optB88-vdW//r2SCAN+rVV10 gives the reaction Ge2H6 → GeH2* + H* + GeH3* (in which further bonds part too) on clean Si0.5Ge0.5(100)-p(2×2) with buckled dimers (simulation cell cross-section 1.22 nm²) (remark: not checked against measurements; one random arrangement of the alloy; other bonds change too) a reaction energy (from the separated reactants to the adsorbed products) of -1.89 eV. HSE gives Li4Sr3Sb4 in Immm (r2SCAN structure, axes a < b < c) (remark: without dispersion, so weakly bound layers or chains may lie too far apart; its Fermi surface is small, so slight doping could change this greatly) a ballistic conductance per area (across the (001) plane) of 0.00844 ×10¹⁵ S/m², a ballistic conductance per area (across the (100) plane) of 0.0173 ×10¹⁵ S/m², a ballistic conductance per area (across the (010) plane) of 0.0310 ×10¹⁵ S/m², a ballistic conductance per area (across the (110) plane) of 0.0227 ×10¹⁵ S/m², a ballistic conductance per area (across the (101) plane) of 0.0167 ×10¹⁵ S/m² and a ballistic conductance per area (across the (011) plane) of 0.0283 ×10¹⁵ S/m². r2SCAN+rVV10 gives a surface O atom (bonded to 3 Al; accepting an H bond from O; 2.9 Å below the adsorbate-free surface's top heavy atom) beside intact adsorbed SiH2I2 on amorphous Al2O3 with 7.2 OH per nm² (coverage 0.90 per nm²) (remark: one small patch, and a learned potential made the glass; the surface is metastable, as it has a lower form; partly dissociated, with a bond stretched by over 18%; a bond of the surface opens) a shortest bond length O-Al of 1.79 Å, a longest bond length O-Al of 1.93 Å and a hydrogen-bond length from H to its acceptor (accepted from O) of 1.61 Å. a collision-limit estimate on PBE0-D3(BJ) gives the gas-phase reaction [Bi(OMe)3]2 → 2 Bi(OMe)3 (remark: not checked against measurements; at the collision or kT/h limit) a log10 of an upper bound on the high-pressure rate constant in s⁻¹ (400 °C) of 13.1. ωB97M-V/SMD//B3LYP-D4 predicts that the aqueous reaction of NH3 with Si(NHSiH3)2F–NHSiH3 (a molecular model of silicon nitride) to cleave the Si–N linkage (associative attack at 1 molar etchant, with 3 more water molecules included explicitly) (remark: this method missed its lab check; the change with temperature is unreliable; ωB97M-V's Si-N barriers are far below those from measured etch rates) has a Gibbs energy barrier at 80 °C (largest rise from the reactants or any minimum reached first) of 86.1 kJ/mol and a log10 of the Eyring rate per bond in s⁻¹ (80 °C, 1 mol/L of etchant) of 0.1. r2SCAN ΔSCF on r2SCAN+rVV10 geometries predicts that an F atom (bonded to 3 Mo of the surface; one of 3 alike) of reacted NF3 (split into N (on Mo) and 3 × F (on Mo)) on bare Mo(110) (coverage 0.89 per nm²) (remark: not checked against measurements; other products may be lower) has a core-level F 1s binding-energy shift (relative to F bonded to N in gaseous NF3, after adding the adsorbate-free surface's work function) of -5.43 eV, an initial-state part of the F 1s shift (relative to F bonded to N in gaseous NF3, after adding the adsorbate-free surface's work function) of -1.55 eV and a final-state (screening) part of the F 1s shift (relative to F bonded to N in gaseous NF3, after adding the adsorbate-free surface's work function) of -3.88 eV. PBE0-D3(BJ)//ωB97X-D3(BJ) predicts that the gas-phase dissociation CH2=CF → CF + CH2 (parent molecule: 1-fluorovinyl radical) (remark: not checked against measurements) has a bond dissociation energy at 0 K of 5.46 eV. r2SCAN+rVV10//rev-vdW-DF2 predicts that Hdmpd adsorbed on Ru(10-15) (Hdmpd: 2,4-dimethyl-1,3-pentadiene) (remark: the same calculation in rev-vdW-DF2 missed its lab check on binding energies) has a harmonic free energy of adsorption at 10 Pa (200 °C) of -2.25 eV, a harmonic free energy of adsorption at 10 Pa (300 °C) of -1.96 eV and a harmonic free energy of adsorption at 10 Pa (400 °C) of -1.66 eV. PBEsol ΔSCF on r2SCAN+rVV10 geometries gives a surface Si atom (bonded to 3 Co and 3 Si, and to C of the adsorbate; level with the adsorbate-free surface's top heavy atom) beside reacted ZnEt2 (split into C2H5Zn (on Co and Si) and C2H5 (on Si)) on Si-terminated bare CoSi2(111) surface (outermost trilayer Si-Co-Si) (0.91 nm⁻² coverage) (remark: its lab check passed, but had no case like this; other products may be lower) a core-level Si 2p3/2 binding energy (from the Fermi level, calibrated to one measured line) of 99.14 eV and a core-level Si 2p3/2 binding-energy shift (relative to the substrate's own line) of -0.43 eV. r²SCAN predicts that substitutional rhenium on an tungsten site in a-WN (avg. over sites) (remark: a learned potential made the glass) has a Bader charge of Re of 1.03 e, a Bader volume of Re of 14.4 Å³, a magnetic moment of Re of 0.0 μB and a distance from Re to its nearest atom of 2.01 Å. optB88-vdW//r2SCAN+rVV10 gives the reaction MoO2Cl2 → MoO2Cl* + Cl* at a full inhibitor layer of aniline (bound by aniline → C6H6N* + ½ H2; 2.0 per nm²) on bare W(110) (1.48 nm² cell) (remark: not checked against measurements) a reaction energy (from the separated reactants to the adsorbed products) of -4.44 eV. r2SCAN+rVV10//rev-vdW-DF2 gives an adlayer of Cp on Ni-terminated δ-Ni2Si(100) (axes b < a < c) (cell cross-section 1.05 nm^2) (remark: not checked against measurements) a mean formation energy per adsorbate (1.0 per nm², against CH4(g) and H2(g)) of 5.06 eV, a mean formation energy per adsorbate (1.9 per nm², against CH4(g) and H2(g)) of 5.08 eV, a mean formation energy per adsorbate (2.9 per nm², against CH4(g) and H2(g)) of 5.58 eV and a mean formation energy per adsorbate (3.8 per nm², against CH4(g) and H2(g)) of 5.85 eV. harmonic transition-state theory on RPBE//rev-vdW-DF2 gives N(CH3)3* → CH3N(CH2)CH3* + H* on Cu(111) a log10 of the backward rate constant in s⁻¹ (300 °C, per site at unit coverages) of 10.5 and a log10 of the reaction probability per collision from the gas (300 °C) of -12.5. harmonic transition-state theory on r2SCAN+rVV10//rev-vdW-DF2 predicts that the reaction AlH2(CH3)* → AlH(CH3)* + H* on Al/Ir-terminated IrAl(110) (remark: the same calculation in rev-vdW-DF2 missed its lab check on barriers) has a log10 of the reaction probability per collision from the gas (300 °C) of 0.0. r²SCAN predicts that an In atom (neighbours O at 2.06, 2.07, 2.08, 2.13 and 2.50 Å; nearest metal Ga at 3.11 Å; 2.34 Å from the defect) at an O vacancy (charge +1; the missing O was bonded to 3 In and 1 Zn; nearest metals In at 2.0 Å, Zn at 2.1 Å, In at 2.3 Å, In at 2.3 Å and In at 3.7 Å) in amorphous multicomponent oxide with In, Ga and Zn cations in a mole ratio of 2:1:1 (remark: a learned potential made the glass; it may ionize in a larger cell; this form is never the stable one in HSE06) has a net s spin on the atom (in its PAW sphere) of 0.010 electrons, a net p spin on the atom (in its PAW sphere) of 0.006 electrons and a net d spin on the atom (in its PAW sphere) of 0.003 electrons. ωB97M-V/SMD//B3LYP-D4 with no outer waters gives the aqueous conversion of [In(C2H7NO)(H2O)4]³⁺ (octahedral, singlet, ligand bound by 1 alcohol OH and 1 amine N, protonated at coordinated alcohol O) to [In(C2H7NO)(H2O)5]³⁺ (octahedral, singlet, ligand bound by 1 amine N, protonated at alcohol O) (balanced by liquid water; ligand, in any protonation state: ethanolamine) (remark: not checked against measurements) a standard Gibbs energy change at 25 °C of 13.6 kJ/mol.